{"formula": "Ba2 In1 O6 Sb1", "sg": "#148", "xc": "r2SCAN", "remark": "doubtful", "calculated energy gap [eV]": 1.66}